DFT results

compound	case	functional	remark	result
clean Ru(0001) surface	band of the C-H stretch of CH3 bonded to N (mixed with the antisymmetric C-H stretch of CH3 bonded to N; the 3rd highest in wavenumber of 7 such; one mode per cell) at the reacting site after the step Ta(NMe2)5 → Ta(NMe2)4* + NMe2*, simulation cell of 1.0 nm²	rev-vdW-DF2	the product may have lower forms	average length of the stretching bonds 1.105 Å
alpha-cristobalite SiO2 (101) surface carrying 4.9 × 10¹⁴ single silanols/cm²	band of the Hf-O stretch of OH bonded to Hf (mixed with the bend of OH bonded to Hf; 2 modes per cell) at the reacting site after the step Hf-O-H* + Zr(NMe2)4 → Hf-O-Zr(NMe2)3* + HNMe2 (earlier: HfCl4 binds at O-H and loses Cl as HCl, then H2O replaces the grafted group's Cl with OH, releasing HCl (three times)), simulation cell of 1.6 nm²	r2SCAN+rVV10	the product may have lower forms	average length of the stretching bonds 1.982 Å; Cartesian IFC between the bonded atoms in the bond direction 18.3 eV/Å²
a-InGaZnO4 with 6.9 surface OH sites per nm²	band of the Al-Cl stretch of Cl bonded to Al (one mode per cell) at the reacting site before the step O-H* + O-AlCl2* → (O)2AlCl* + HCl (earlier: AlCl3 monomer binds at O-H and loses Cl as HCl), simulation cell of 1.2 nm²	rev-vdW-DF2	one small patch, and a learned potential made the glass; other bonds also changed, which the equation doesn't show	average length of the stretching bonds 2.110 Å
(2×1)-O on Mo(110), 0.5 ML, threefold hollow adsorption	band of the symmetric Mo-N stretch of N bonded to two C and two Mo (mixed with the torsion of CH3 bonded to N; motion of the slab's own bonds; one mode per cell) at the reacting site after the step SiMe3(NMe2) → SiMe3* + NMe2*, simulation cell of 1.1 nm²	r2SCAN+rVV10	the product may have lower forms	average length of the stretching bonds 2.174 Å; Cartesian IFC between the bonded atoms in the bond direction 6.7 eV/Å²
H/Si(100)-(2×1) at 1 ML coverage (one H on each dimerized Si)	band of the symmetric Si-Cl stretch of Cl bonded to Si (mixed with the Si-Si stretch of Si bonded to three Cl and Si; motion of the slab's own bonds; one mode per cell) at the reacting site after the step Si-H* + SiCl4 → Si-SiCl3* + HCl, simulation cell of 1.2 nm²	DFT (PBEsol)	the product may have lower forms	average length of the stretching bonds 2.055 Å
OH/H-terminated AlN(10-10) (one OH on each surface Al, one H on each surface N)	band of the N-H stretch of hydrogen-bonded NH bonded to three Al (one mode per cell) at the reacting site after the step O-H* + HfCl4 → O-HfCl3* + HCl, simulation cell of 0.9 nm²	rev-vdW-DF2	the product may have lower forms	average length of the stretching bonds 1.042 Å
hydroxylated monoclinic HfO2(-111), with 2.3 terminal OH and 2.3 bridging OH per nm²	band of the O-H stretch of hydrogen-bonded OH bonded to two Hf (2 modes per cell) at the reacting site before the step O-H* + Si2Cl6 → O-Si(SiCl3)Cl2* + HCl (SiCl3 = trichlorosilyl), 1.3 nm² cell	rev-vdW-DF2	-	average length of the stretching bonds 1.012 Å
Ir(111), with a quarter layer of O in fcc hollows (2×2)	band of the C-H stretch of CH bonded to two C and Pt (3 modes per cell) at the reacting site after the step Pt(MeCp)Me3 → C9H15Pt* + H* (Pt(MeCp)Me3 dissociates at a C-H bond of the ring's methyl), simulation cell of 1.0 nm²	DFT (PBEsol)	the product may have lower forms	average length of the stretching bonds 1.091 Å
(0001)-oriented α-Al2O3 with a hydroxylated surface (15.3 bridging OH sites/nm²)	band of the Al-O stretch of OH bonded to two Al (one mode per cell) at the reacting site after the step O-H* + SiCl4 → O-SiCl3* + HCl, simulation cell of 1.4 nm²	rev-vdW-DF2	the product may have lower forms	average length of the stretching bonds 1.816 Å
β-Si3N4(0001) covered with NH2 (6.0 nm⁻²) and NH (6.0 nm⁻²)	band of the antisymmetric Si-N stretch of N bonded to Hf and two Si (one mode per cell) at the reacting site after the step N-H* + HfBr4 → N-HfBr3* + HBr, simulation cell of 1.5 nm²	DFT (PBEsol)	the product may have lower forms	average length of the stretching bonds 1.707 Å
(OH + H)/Ge(100)-(2×1) with one pair on every dimer and all pairs oriented alike along the row	band of the Hf-O stretch of O bonded to Ge and Hf (mixed with the motion of the slab's own bonds; Ge-O stretch of O bonded to Ge and Hf; 2 modes per cell) at the reacting site after the step O-H* + Hf(NEtMe)4 → O-Hf(NEtMe)3* + HNEtMe, simulation cell of 1.3 nm²	rev-vdW-DF2	the product may have lower forms	average length of the stretching bonds 1.960 Å